1. anatase TiO2 with 1 Y for Ti and 1 P for Ti in 16 formula units, lowest arrangement found, stress-free, space group Pm, the ideal anatase cell's axes a ≤ b: PBEsol on r²SCAN+rVV10 geometries (remark: this method missed its lab check) electronic dielectric constant along a 6.53, ε∞ along b 5.89, optical-frequency dielectric constant for E ∥ c 5.54
2. perovskite BaZrO3 with 1 La and 1 K for Ba per 8 formula units, lowest arrangement found, stress-free, space group P-4m2, pseudocubic axes a ≤ b ≤ c: LDA (remark: the same calculation in PBEsol on the r2SCAN+rVV10 structure missed its lab check) electronic dielectric constant along a 4.90, ε∞ along b 4.90, optical-frequency dielectric constant for E ∥ c 4.97
3. rutile TiO2 with 2 W_Ti + 1 V_Ti per 16 f.u., lowest arrangement found, stress-free, space group Fmmm, the ideal rutile cell's axes a ≤ b: PBEsol on r²SCAN+rVV10 geometries (remark: this method missed its lab check) electronic dielectric constant along a 7.10, ε∞ along b 7.10, optical-frequency dielectric constant for E ∥ c 7.93
4. 8-formula-unit perovskite SrHfO3 cell containing 1 Bi and 1 Li in place of Sr atoms, lowest arrangement found, stress-free, space group Pm, pseudocubic axes a ≤ b ≤ c: LDA (remark: the same calculation in PBEsol on the r2SCAN+rVV10 structure missed its lab check) electronic dielectric constant along a 4.66, ε∞ along b 4.59, optical-frequency dielectric constant for E ∥ c 4.62
5. SrO:Mg (rock salt, 1 Mg_Sr in 16 f.u.), stress-free, space group R3m, pseudocubic axes a ≤ b ≤ c: GGA-PBEsol (remark: the same calculation in PBEsol on the r2SCAN+rVV10 structure missed its lab check) electronic dielectric constant along a 3.86, ε∞ along b 3.86, optical-frequency dielectric constant for E ∥ c 3.86
6. Ruddlesden-Popper Sr5Ti4O13 with 2 Pb for Sr in 2 formula units, lowest arrangement found, stress-free, space group P-1, the ideal Ruddlesden-Popper cell's axes a ≤ b: PBEsol on r²SCAN+rVV10 geometries (remark: this method missed its lab check) electronic dielectric constant along a 6.36, ε∞ along b 6.19, optical-frequency dielectric constant for E ∥ c 6.19
7. rutile-phase TiO2 containing 2 Ga and 1 W in place of Ti atoms per 16 formula units, lowest arrangement found, stress-free, space group Fmm2, the ideal rutile cell's axes a ≤ b: GGA-PBEsol (remark: the same calculation in PBEsol on the r2SCAN+rVV10 structure missed its lab check) electronic dielectric constant along a 6.80, ε∞ along b 6.80, optical-frequency dielectric constant for E ∥ c 8.07
8. rutile TiO2 with 1 Bi for Ti and 1 F for O in 16 formula units, lowest arrangement found, stress-free, space group P1, the ideal rutile cell's axes a ≤ b: GGA-PBEsol (remark: the same calculation in PBEsol on the r2SCAN+rVV10 structure missed its lab check; the rutile cell can't hold a distortion that may lower it) electronic dielectric constant along a 6.82, ε∞ along b 6.80, optical-frequency dielectric constant for E ∥ c 8.28
9. 8-formula-unit BaTiO3 perovskite supercell with 2 Na substituted for Ba and 2 Ta for Ti, one quasi-random cell, stress-free, space group Cm, pseudocubic axes a ≤ b ≤ c: LDA (remark: the same calculation in PBEsol on the r2SCAN+rVV10 structure missed its lab check) electronic dielectric constant along a 5.97, ε∞ along b 5.97, optical-frequency dielectric constant for E ∥ c 5.68